Calculated properties

clean monoclinic HfO2(001) surface, S atom (bonded to H and C, and to Hf of the surface; donating an H bond to O) of intact adsorbed EtSH, adsorbed at an areal density of 0.95/nm² | r²SCAN ΔSCF on r²SCAN+rVV10 geometries (remark: not checked against measurements; the surface is metastable, as it has a lower form; at best metastable, as a reacted form is lower) | binding-energy shift ΔEb of the S 2p3/2 photoelectron peak from that of S bound to H and C in gas-phase EtSH -0.06 eV | initial-state part of the S 2p3/2 shift (relative to S bonded to H and C in gaseous EtSH) 1.67 eV | final-state (screening) part of the S 2p3/2 shift (relative to S bonded to H and C in gaseous EtSH) -1.73 eV
α-cristobalite SiO2(101) with 4.9 single silanols per nm², S atom (in a molecule with no bond to the surface; bonded to 3 O and C) of intact adsorbed MeSO3H, coverage 0.61 per nm² | r²SCAN ΔSCF on r²SCAN+rVV10 geometries (remark: not checked against measurements) | S 2p3/2 CLS (ref.: S bonded to 3 O and C in MeSO3H gas) -0.52 eV | initial-state part of the S 2p3/2 shift (relative to S bonded to 3 O and C in gaseous MeSO3H) 0.27 eV | final-state (screening) part of the S 2p3/2 shift (relative to S bonded to 3 O and C in gaseous MeSO3H) -0.79 eV
p(2×1)-O/Mo(110) (0.5 ML, threefold hollow), S atom (in F3S; bonded to 3 F, and to O of the surface) of reacted SF6 (split into F3S (on O) and 3 × F (on Mo)), adsorbed at an areal density of 0.89/nm² | RPBE ΔSCF on r²SCAN+rVV10 geometries (remark: not checked against measurements; other products may be lower) | ΔBE(S 2p3/2) vs. S bonded to 6 F in gas-phase SF6, after adding the work function Φ of the adsorbate-free surface -6.73 eV
bare RuAl(110), S atom (bonded to H and C, and to 2 Ru of the surface) of intact adsorbed EtSH, coverage 1.00 per nm² | RPBE ΔSCF on r²SCAN+rVV10 geometries (remark: not checked against measurements; at best metastable, as a reacted form is lower) | core-level S 2p3/2 binding-energy shift (relative to S bonded to H and C in gaseous EtSH, after adding the adsorbate-free surface's work function) -0.49 eV
bare Ru(0001) surface, S atom (bonded to 2 C, and to Ru of the surface) of intact adsorbed thiophene, adsorbed at an areal density of 0.99/nm² | RPBE ΔSCF on r²SCAN+rVV10 geometries (remark: not checked against measurements; at best metastable, as a reacted form is lower) | core-level S 2p3/2 binding-energy shift (relative to S bonded to 2 C in gaseous thiophene, after adding the adsorbate-free surface's work function) -1.50 eV
bare Si(100) in the p(2×2) buckled-dimer reconstruction, S atom (bonded to 2 C) of intact adsorbed thiophene, adsorbed at an areal density of 0.85/nm² | PBEsol ΔSCF on r²SCAN+rVV10 geometries (remark: not checked against measurements) | core-level S 2p3/2 binding-energy shift (relative to S bonded to 2 C in gaseous thiophene) -2.42 eV